First-principles data

Formula	Symmetry	Case	Functional	Remark	Result
LaTaO4	Cmc21	La vacancy, in the growth that favours it most	r2SCAN with HSE06 band edges	further charges may be stable; The perfect crystal gains by a distortion that a defect or a carrier set off in the larger supercell, so it is probably unstable at 0 K, and these numbers are for the undistorted form	formation energy with Fermi level at valence band top (charge +3) 1.58 eV; formation energy with Fermi level at valence band top (charge +2) 2.03 eV; formation energy with Fermi level at valence band top (charge +1) 3.51 eV; formation energy with Fermi level at valence band top (charge 0) 5.24 eV; formation energy with Fermi level at valence band top (charge -1) 6.97 eV; formation energy with Fermi level at valence band top (charge -2) 7.83 eV
ordered ZnSe₀.₅S₀.₅	R3m	Hᵢ center, in the growth that favours it most	r2SCAN with HSE06 band edges	-	formation energy with Fermi level at valence band top (charge +1) 0.74 eV; formation energy with Fermi level at valence band top (charge -1) 4.06 eV